- ZnSnF₆ (zinc hexafluorostannate) in R-3, gap: HSE06, wavelength: 589, thickness: 500: r2SCAN with independent particles and HSE06's gap, at 589 nm refractive index n (λ = 589 nm) 1.48, birefringence at 589 nm 0.002
- PoSeS in P3m1, gap: HSE06, wavelength: 589, thickness: 500: r2SCAN+rVV10 with independent particles and HSE06's gap, at 589 nm refractive index n (λ = 589 nm) 5.44, birefringence at 589 nm 1.313